Computed values

An ordered monolayer of the phosphonic acid C11H25O3P (R-PO(OH)2 → RPO3H* + H*, R = undecyl, H* on a surface anion) on clean GaN(10-10) surface (grafting density 3.04 molecules/nm², 1 per simulation cell) was studied in r2SCAN+rVV10 on rev-vdW-DF2 geometries (remark: not checked against measurements; protons moved, so the layer isn't quite the equation's product), where its reaction energy per molecule relative to the uncoated surface and gas-phase molecules (negative = favorable) equals -6.36 eV. Cr on La's site in hexagonal La2O3 in P-3m1 (net spin 4 μB at charge -1 and 5 μB at charge -2, in a metastable form at charge -1) was studied in DD-r2SCAN (remark: one charge is never the lowest (negative U); the spin is unsure; from an extrapolated curve; such barriers missed their lab check, and real ones can be far lower), where its electron capture barrier E$_{b}$ (classical, CCD, initial charge state q = -1) equals 0.00 eV. Within harmonic transition-state theory on rev-vdW-DF2, the reaction Al(hfac)* → Al* + hfac* on Al/Cu-terminated θ-CuAl2(101) (hfac: hexafluoroacetylacetonate) (remark: this method missed its lab check on barriers; a much lower path may exist) is found to have a log10(k$_{f}$/s⁻¹) at 200 °C of 0.2, a log10(k$_{f}$/s⁻¹) at 300 °C of 2.6 and a log10(k$_{f}$/s⁻¹) at 400 °C of 4.3. Within r2SCAN, an O atom (bonded to 1 In, 1 Ga and 1 Zn; 3.39 Å from the defect) at interstitial H (charge -1; as a hydroxyl; nearest metals Ga at 2.4 Å, Ga at 2.4 Å, Ga at 2.5 Å, In at 2.6 Å and Ga at 2.8 Å) in amorphous In-Ga-Zn oxide (In:Ga:Zn = 1:4:1) (remark: not checked against measurements; a learned potential made the glass; metals trap two of the electrons, and in HSE06 such forms are almost never as stable as charge +1; includes a lasting rearrangement of the glass; without the cell's charged background, about 0.2 eV higher per unit of positive charge; with the core hole its sign may differ) is found to have an initial-state O 1s core-level shift (CLS) from the mean O binding energy in the defect-free film of -0.46 eV and an initial-state contribution to the O 1s binding energy shift, referenced to the same atom with no defect present of 0.03 eV. the gas-phase ion-pair formation e⁻ + Cu(nacnac)(C2H4) → Cu(C2H4)⁻ (as loosely held pieces) + nacnac⁺ (rearranged) + e⁻ (nacnac: N,N'-dimethyl-2,4-pentanediiminato) was studied in B2GP-PLYP-D3(BJ)//ωB97X-D3(BJ) (remark: not checked against measurements), where its thermodynamic threshold (T = 0 K) equals 8.41 eV. Within LAK ΔSCF on r2SCAN geometries, an In atom (neighbours O at 2.03, 2.08, 2.22 and 2.22 Å; H at 1.82 Å; nearest metal Ga at 2.92 Å; 1.82 Å from the defect) at an O vacancy holding one H (charge +1; as H on metal; the missing O was bonded to 3 In and 1 Ga; nearest metals In at 2.0 Å, In at 2.1 Å, Ga at 2.4 Å, In at 2.6 Å and In at 3.8 Å) in amorphous In-Ga oxide (In:Ga = 1:1) (remark: not checked against measurements; a learned potential made the glass; without the cell's charged background, about 0.2 eV higher per unit of positive charge) is found to have an In 3d BE shift vs. mean In BE of the defect-free film of 0.30 eV. A Ga atom (bonded to 5 O at 1.84 to 2.19 Å) in amorphous 3:2:1 indium-gallium-zinc oxide (defect-free quenched configuration #7) was studied in LAK on r2SCAN geometries (remark: such values missed their lab check; a learned potential made the glass; the sign means little, as η is near 1), where its quadrupole interaction constant C_Q of the ⁷¹Ga nucleus equals -17.6 MHz. B on Si's site next to F on O's site in HfSiO4 in I41/amd (charge 0) was studied in r2SCAN (remark: such values missed their lab check, which had only other elements; the frozen core may make Hf's shifts 10 to 20% too large), where its Hf 4f E$_{B}$(defective) − E$_{B}$(pristine) in the initial-state picture for an atom 2.5 Å from the defect centre equals 0.18 eV, its Hf 4f E$_{B}$(defective) − E$_{B}$(pristine) in the initial-state picture for an atom 3.1 Å from the defect centre equals 0.06 eV, its Hf 4f E$_{B}$(defective) − E$_{B}$(pristine) in the initial-state picture for an atom 3.4 Å from the defect centre equals -0.10 eV and its Hf 4f E$_{B}$(defective) − E$_{B}$(pristine) in the initial-state picture for an atom 3.8 Å from the defect centre equals 0.09 eV.